the gas-phase abstraction Cu(P(CH3)3)(acac) + H → Cu(CH3C(O)CHC(CH2)O)(P(CH3)3) + H2 (acac: acetylacetonate) was studied in transition-state theory with Eckart tunneling on PBE0-D3(BJ)//ωB97X-D3(BJ) (remark: not checked against measurements), where its log₁₀ of the second-order rate constant (cm³ molecule⁻¹ s⁻¹) in the infinite-pressure limit at 100 °C equals -12.6, its log₁₀ of the second-order rate constant (cm³ molecule⁻¹ s⁻¹) in the infinite-pressure limit at 200 °C equals -12.2, its log₁₀ of the second-order rate constant (cm³ molecule⁻¹ s⁻¹) in the infinite-pressure limit at 300 °C equals -11.9 and its log₁₀ of the second-order rate constant (cm³ molecule⁻¹ s⁻¹) in the infinite-pressure limit at 400 °C equals -11.7.
Within PBEsol, cubic zinc-blende AlN with 8.33% of the cations substituted by Li and 8.33% by V (zero stress, one Al40Li4V4N48 special quasirandom structure (SQS)) (remark: not checked against measurements; a structure has almost no gap, so the k-mesh may be too coarse; an electronic state is unsure) is found to have a total energy relative to the wurtzite structure of -7.6 meV per formula unit.
Within ωB97X-D3(BJ), the reactant complex of the gas-phase reaction Mo((CH3)3CN)2(N(CH3)2)2 + SiH3OH → Mo((CH3)3CNH)((CH3)3CN)(N(CH3)2)2(OSiH3) (singlet; second reactant: a molecular model of a lone silanol, in its smallest model; surface modeled: silica) is found to have a ΔS with respect to the free reactants at 298 K and 1 bar of -173.4 J/(mol K) and a total Hirshfeld charge of the reactant 1 fragment of 0.12 e.
Within PBEsol on r2SCAN geometries, an additional molybdenum atom in the amorphous ZrO2 matrix (charge state q = +1, electron chemical potential at midgap, average over the cells' most stable sites) (remark: not checked against measurements; a learned potential made the glass; charge or spin leaves the guest in some cells) is found to have a dissolution energy relative to bulk Mo of 2.02 eV and a solution energy (atomic Mo reference) of -5.09 eV.
the fragmentation SiI3CH3(a) → CH3(a) + SiI3(a) on (210)-oriented HfSi with silicon termination (axis convention b < c < a) was studied in harmonic transition-state theory on rev-vdW-DF2 (remark: this method missed its lab check on barriers; an adsorbate has partly split; it probably has a faster way to split; only an estimate, as no saddle converged), where its log10 of the forward rate constant in s⁻¹ at 200 °C equals 6.1, its log10 of the forward rate constant in s⁻¹ at 300 °C equals 7.4, its log10 of the forward rate constant in s⁻¹ at 400 °C equals 8.3 and its log10(k_rev/s⁻¹) at 300 °C, per site at unit coverages equals 8.4.
Within rev-vdW-DF2, the reaction Ru(CH2CHCHCH2)(PhEt)* → Ru(CH2CHCHCH2)* + PhEt* on Ru(0001) precovered with 10.1 H per nm² (1.59 nm² cell, PhEt: ethylbenzene) (remark: this method missed its lab check on clean surfaces' barriers; the search may have missed a lower arrangement of the layer; the clean surface was searched harder than the layer) is found to have a change in transition-state energy from the clean surface, with both energies relative to the gas of 0.61 eV.
Within r²SCAN, Zr substituting for Cu at the Σ5 (310)[001] symmetric tilt grain boundary in θ-CuAl2 (one solute atom per 0.91 nm²) (remark: not checked against measurements; a lower, rearranged form isn't counted; may depend strongly on the coverage) is found to have an effect of solute on work of separation, per solute atom, Rice-Wang (positive = cohesion-enhancing, negative = embrittling), ground-state solute site on either fracture surface of -0.23 eV, a change in ideal work of separation per area, solute in its most stable free-surface site on either side of -0.04 J m-2 and an E_seg^FS (substitutional in bulk CuAl2 → lowest-energy site on either fracture surface, negative = bound) of -1.64 eV.
Within DD-PBE0 on HSE06 geometries, cobalt at a substitutional site (CoC) in diamond (C) (charge 0, spin 1/2, about C2v symmetry, nucleus: Co with 4 C at 1.73 to 1.75 Å, part of the defect and with the most spin) (remark: transition-metal guests' couplings missed their lab check; the orbital term is left out, and may be large) is found to have an A_iso(⁵⁹Co) of -29.7 MHz and an axial hyperfine interaction constant b for Co-59 (A∥ = a + 2b) of -132 MHz.
The yttrium-phosphorus pair (YHf–PSi) in HfSiO4 (I41/amd) (charge +1, spin 1/2, about Cs symmetry, nucleus: Si with 4 O at 1.59 to 1.69 Å, 1.69 Å from the atom with the most spin) was studied in PBEsol on HSE06 geometries (remark: the isotropic part lacks core polarization), where its ²⁹Si isotropic hyperfine coupling constant equals 15.6 MHz and its silicon-29 dipolar hyperfine coupling constant (A∥ − A_iso)/2 equals 0.34 MHz.
An In atom (bonded to 6 O; 2.82 Å from the defect) at two interstitial H from a split H2 (charge 0; as one H on metal and a hydroxyl; the metals nearest to either H are Zn at 1.7 Å, Zn at 1.8 Å, Zn at 2.2 Å, In at 2.6 Å and In at 2.8 Å) in a-InGaZnO (In:Ga:Zn = 2:1:3) was studied in r²SCAN (remark: such values missed their lab check, which had only other elements; a learned potential made the glass), where its ¹¹⁵In nuclear quadrupole coupling constant (C_Q) equals -371 MHz and its η (EFG) equals 0.29.
the reaction Co(iPr-amd)2(g) + Si2Cl6(g) → CoSi2(s) + 6 C2H4(g) + 4 HCN(g) + 6 HCl(g) (iPr-amd: N,N'-diisopropylacetamidinate) was studied in RPBE//rev-vdW-DF2 (remark: this method missed its lab check, putting depositions too far uphill), where its reaction energy (electronic) equals 11.67 eV, its Gibbs reaction energy at 200 °C, all gases at 1 bar each equals -0.16 eV, its Gibbs reaction energy at 300 °C, all gases at 1 bar each equals -2.30 eV and its Gibbs reaction energy at 400 °C, all gases at 1 bar each equals -4.43 eV.
Within r2SCAN with semicore states, an O atom (bonded to 1 In, 1 Ga and 1 Zn at 1.84 to 2.09 Å) in a-InGaZnO (In:Ga:Zn = 2:3:1) (non-defective cell, melt-quench realization 7) (remark: such values missed their lab check; a learned potential made the glass) is found to have a C_Q(¹⁷O) of 4.44 MHz.
Within harmonic transition-state theory on rev-vdW-DF2, the reaction Rh(CH2CHCHCH2)(Cp)* → Rh(CH2CHCHCH)(Cp)* + H* on Rh(111) precovered with 10.2 O per nm² (1.57 nm² cell) (remark: this method missed its lab check on clean surfaces' barriers; any barrier to entering the layer is left out; may be too fast, as any rise to the separated fragments isn't counted) is found to have a log10 of the unblocked reaction probability per gas-surface encounter at 300 °C (no blocking by the layer) of -2.4.
Within transition-state theory on RPBE//r2SCAN+rVV10, the reaction N-SiH2Cl* + N → N-SiHCl* + NH (hydrogen abstraction by a radical; following N-H* + SiH2Cl2 → N-SiH2Cl* + HCl; the grafted Si is bonded to one NH of the surface) on β-Si3N4(0001) functionalized with 6.0 NH2 and 6.0 NH per square nanometer (lateral cell size 1.50 nm²) (remark: not checked against measurements) is found to have a log_10 r for barrier crossing from the gas phase (r in s⁻¹ per unoccupied site, p = 1 Torr, T = 100 °C) of 1.4, a log_10 r for barrier crossing from the gas phase (r in s⁻¹ per unoccupied site, p = 1 Torr, T = 200 °C) of 2.1, a log_10 r for barrier crossing from the gas phase (r in s⁻¹ per unoccupied site, p = 1 Torr, T = 300 °C) of 2.6 and a log_10 r for barrier crossing from the gas phase (r in s⁻¹ per unoccupied site, p = 1 Torr, T = 400 °C) of 2.9.
Within ωB97X-D3(BJ), the gas-phase protolysis WOCl4 + CH3CH(CH3)OH → WO(CH3CH(CH3)O)Cl3 + HCl is found to have an internuclear separation of the reacting W–Cl bond in the first reactant of 2.28 angstrom, a Mayer bond order in reactant 1 of the W–Cl bond involved in the reaction of 1.10, a net charge on the W atom in reactant 1 by Hirshfeld partitioning of 0.69 e, a length of the hydrogen–oxygen bond that reacts in the second reactant of 0.96 angstrom and a Mayer bond order of the second reactant's reacting hydrogen–oxygen bond of 0.98.
Within DD-PBE0 on HSE06 geometries, the sulfur-sulfur pair (SO–SO) in m-HfO2 (charge -1, spin 1/2, on the O site with 3 Hf at a mean 2.08 Å and the O site with 3 Hf at a mean 2.08 Å, about C1 symmetry, nucleus: S with 4 Hf at 2.40 to 3.09 Å and 1 O at 2.72 Å, part of the defect, 2.41 Å from the atom with the most spin) is found to have a ³³S NQCC of -6.52 MHz and a Voronoi atomic spin population ρ of 0.013 electrons.
A Cl atom (in Cl3Hf; bonded to Hf; accepting an H bond from O) of reacted HfCl4 (split into Cl3Hf (on O and Y) and Cl (on Y)) on hydroxylated cubic bixbyite Y2O3(111) (3.1 bridging OH/nm²) (adsorbate coverage of 0.52 per nm²) was studied in r2SCAN on r2SCAN+rVV10 geometries (remark: other products may be lower), where its Cl Bader charge (ground state) equals -0.73 e, its Bader charge of Cl with the core hole (hole charge included) equals 0.04 e and its Bader electrons gained by the adsorbate upon core-hole creation (overestimates the charge transfer) equals 0.23.
A Ga atom (bonded to 5 O; 3.58 Å from the defect) at an O vacancy holding one H (charge +1; as H on metal; the missing O was bonded to 4 Ga; nearest metals Ga at 1.9 Å, Ga at 2.2 Å, Ga at 2.3 Å, Ga at 2.5 Å and Ga at 3.3 Å) in amorphous ternary oxide containing indium and gallium in a mole ratio of 1 to 5 was studied in LAK on r2SCAN geometries (remark: such values missed their lab check; a learned potential made the glass), where its quadrupole interaction constant C_Q of the ⁷¹Ga nucleus equals -24.5 MHz.
Within LDA, In2SSe2 monolayer, α-In2Se3 structure, sulfur-indium-selenium-indium-selenium from the bottom (the polar form is the one with its fourfold metal below, in a form with sixfold metals and the middle anion off-centre, on the polar form's lattice) (remark: not checked against measurements) is found to have an energy relative to the polar phase of -60.16 meV per 5-atom cell.
Within r2SCAN on HSE06 geometries, a cobalt atom occupying a titanium lattice site (CoTi) in rutile TiO2 (q = -1, S = 2, near-D2h (mmm) point group) (remark: the ground state is unsure) is found to have a combined contribution of all cobalt atoms to the net spin magnetisation of 3.05 electrons, a combined contribution of all oxygen atoms to the net spin magnetisation of 0.86 electrons and a combined contribution of all titanium atoms to the net spin magnetisation of 0.08 electrons.
Within r2SCAN with semicore states, an In atom (bonded to 6 O at 2.16 to 2.50 Å) in a-InGaZnO (In:Ga:Zn = 1:2:1) (non-defective cell, melt-quench realization 7) (remark: such values missed their lab check, which had only other elements; a learned potential made the glass) is found to have a ¹¹⁵In nuclear quadrupole coupling constant (C_Q) of 132 MHz.
vacancy-compensated Be-doped HfO2 in the antipolar Pbca structure, 3.12% Be on cation sites, 1.56% V_O on O sites (epitaxially strained to the (001) plane of the polar phase at 0% biaxial strain, in its own lowest-energy orientation, single Hf31BeO63 SQS) was studied in LDA (remark: not checked against measurements), where its relative energy with respect to the ferroelectric Pca2_1 film equals -12.5 meV per formula unit.
Within LAK on r2SCAN geometries, an O atom (bonded to 3 In and 1 Ga; 3.08 Å from the defect) at an O vacancy (charge 0; the missing O was bonded to 3 In; nearest metals In at 1.7 Å, In at 2.1 Å, In at 2.5 Å, In at 3.1 Å and In at 3.1 Å) in amorphous In-Ga-Zn oxide (In:Ga:Zn = 4:1:1) (remark: such values missed their lab check; a learned potential made the glass; it may ionize in a larger cell) is found to have a C_Q(¹⁷O) of -1.85 MHz.
Within r2SCAN on HSE06 geometries, the silicon-aluminum pair (SiC–AlSi) in 4H-SiC (4H polytype, charge 0, spin 1/2, on the quasi-cubic site of C and the quasi-cubic site of Si, about C3v symmetry, nucleus: Si with 4 C at 1.90 Å, 3.2 Å from the atom with the most spin) (remark: the isotropic part lacks core polarization) is found to have a ²⁹Si isotropic hyperfine coupling constant of -24.2 MHz and a silicon-29 dipolar hyperfine coupling constant (A∥ − A_iso)/2 of -0.26 MHz.
Within r2SCAN on r2SCAN+rVV10 geometries, the reaction Ge-Ge + H2O → Ge-OH + H-Ge of one molecule with one Ge-Ge bond in vitreous GeSe (one typical bond, r = 2.5 Å, attacked Ge with CN_Se = 2 and CN_Ge = 2, leaving Ge with CN_Se = 2 and CN_Ge = 2, leaving-atom angles to the bond 92°/99°/144°) (remark: not checked against measurements; a learned potential made the glass) is found to have an insertion energy of the intact molecule from the gas phase to a site beside the bond in the empty glass of -0.33 eV.
the TiN/o-Hf0.5Zr0.5O2/TiN stack in short circuit ((001)-oriented Pca2_1 film, N-terminated (111) electrodes) (8 cation planes thick, ordered alloy, rock-salt TiN strained to fit the film, abrupt single-domain model, polarization counted from cubic fluorite, with 1/2 O added and 1/2 H added for each outermost cation at its top interface, polarized toward the top interface) was studied in PBEsol on r2SCAN+rVV10 geometries (remark: not checked against measurements; an electrode reconstructed), where its normal component of the electric field within the film (negative if directed against the polarisation) equals 1.4 MV/cm.
An ordered monolayer of the carboxylic acid C12H24O2 (R-COOH → RCOO* + ½ H2, R = undecyl) on bare Ni(111) was studied in optB88-vdW on rev-vdW-DF2 geometries (remark: this kind of calculation missed its lab check), where its packing density with the lowest energy per molecule among 3.85, 4.81 and 5.5 equals 4.81 molecules/nm².
Hf on Al's site next to Zn on Al's site in α-Al2O3 (R-3c) (charge +1, spin 1/2, about C1 symmetry, nucleus: O with 3 Al at 1.84 to 1.94 Å and 1 Zn at 1.91 Å, 3.08 Å from the atom with the most spin) was studied in r2SCAN on HSE06 geometries (remark: HSE06, which gave the structure, may spread the hole too far), where its eQV_zz/h at the ¹⁷O nucleus equals 2.19 MHz and its Voronoi atomic spin population ρ equals 0.055 electrons.
Ga_Al near the a-Al2O3/a-InGaZnO4 interface (interface 2, depth 4.9 Å into a-Al2O3, 5 oxygen neighbors) was studied in HSE06 (remark: one site in one model), where its net magnetic moment (spin only) in charge state 0 equals 0.00 μ_B, its nearest-neighbor distance of the Ga atom, to O, charge state 0 equals 1.850 angstrom and its atomic charge of Ga in the intrinsic atomic orbital basis, charge state 0 equals 1.17 e.
A surface N atom (bonded to 3 Al, and to Hf of the adsorbate; 0.2 Å above the adsorbate-free surface's top heavy atom) beside reacted Hf(NEtMe)4 (split into C9H24HfN3 (on Al and N) and C3H8N (on Al)) on bare AlN(10-10) (coverage 0.59 per nm²) was studied in PBEsol ΔSCF on r2SCAN+rVV10 geometries (remark: its lab check passed, but had no case like this; other products may be lower), where its binding energy Eb of the nitrogen 1s level with respect to the vacuum level of the surface without adsorbates (calibrated to one measured line) equals 401.44 eV and its N 1s relative binding energy (substrate line set to zero) equals 0.08 eV.
Interstitial Ti in ZrSiO4 (I41/amd) was studied in r2SCAN with HSE06 band edges (remark: a lower state may be missing; less sure for a partly filled d or f shell; an unsure finite-size correction; the host's gap may be too narrow), where its (4+/3+) charge transition level above the VBM equals 2.15 eV, its (4+/3+) charge transition level below the CBM equals 4.30 eV, its (3+/2+) charge transition level above the VBM equals 3.27 eV and its (3+/2+) charge transition level below the CBM equals 3.18 eV.
Within harmonic transition-state theory on RPBE//rev-vdW-DF2, *Si3H8 decomposition to *SiH3SiH2 + *SiH3 over the Si-terminated (111) facet of NiSi2 already covered by 15.6 Ni adatoms per nm² (lateral cell area: 1.15 nm²) (remark: an adsorbate has partly split; it may split as it lands; the barrier may be far too high, as the path may not begin at the reactant's lowest pose; the saddle is mainly another motion than the bond's breaking) is found to have a log10 of the forward rate constant in s⁻¹ at 200 °C of 5.7, a log10 of the forward rate constant in s⁻¹ at 300 °C of 6.9 and a log10 of the forward rate constant in s⁻¹ at 400 °C of 7.8.